{"formula": "Ga4PAs2Sb", "sg": "I-4, No. 82", "case": "uniaxially strained by -2% along [110]", "xc": "SevenNet-0 (machine-learned potential)", "frequency of the lowest Γ-point optical mode (negative values denote imaginary frequencies) [cm⁻¹]": 73.20}
{"formula": "HfTaGaC", "sg": "P-3m1, No. 164", "case": "(11-20)-plane biaxial strain: -1%", "xc": "DFT (PBEsol)", "volume [Å^3/atom]": 14.7}
{"formula": "RbKTe", "sg": "P4/nmm, No. 129", "xc": "hybrid DFT (HSE06)", "volume [Å^3/atom]": 45.0}
{"formula": "ZnAl2Se4", "sg": "P-42m, No. 111", "xc": "PBEsol+U", "low-frequency dielectric constant": 9.4}
{"formula": "LaGaSe2", "sg": "Pmn2_1, No. 31", "xc": "DFT (r2SCAN)", "remark": "without LO-TO splitting", "highest phonon wavenumber at q = 0 (without LO–TO splitting) [cm⁻¹]": 235}
{"formula": "Ga2AlPSb2", "sg": "P3m1, No. 156", "case": "uniaxially strained by -0.75% along [1-100]", "xc": "DFT (r2SCAN)", "N(E) within ~0.2 eV of E_F [states/eV per atom]": 0.025, "E(ε) − E(0) [meV/atom]": 0.422, "uniaxial stress (+ tensile, − compressive) [GPa]": -0.699}
{"formula": "LiCd2InS4", "sg": "I-42m, No. 121", "xc": "SCAN", "remark": "doubtful: it includes the strain energy of another functional's geometry", "ΔE_f [eV atom⁻¹]": -0.98}
{"formula": "SrYSn4", "sg": "I-4m2, No. 119", "xc": "DFT (PBEsol)", "volume [Å^3/atom]": 29.6}
{"formula": "Sn3O4", "sg": "P2_1/c, No. 14", "case": "uniaxially strained by -1% along [001]", "xc": "hybrid DFT (HSE06)", "calculated min. direct gap [eV]": 2.752}
{"formula": "TaRhSn", "sg": "F-43m, No. 216", "case": "(001)-plane biaxial strain: +1.5%", "xc": "DFT (PBEsol)", "E(ε) − E(0) [meV/atom]": 6.979, "mean in-plane normal stress in the tension-positive convention [GPa]": 3.972}
{"formula": "NbV3C4", "sg": "Pmmm, No. 47", "xc": "DFT (r2SCAN)", "volume [Å^3/atom]": 9.6}
{"formula": "Al3NAs2", "sg": "I-4m2", "case": "+0.75% uniaxial strain along [110]", "xc": "AM05", "volume [Å^3/atom]": 17.7}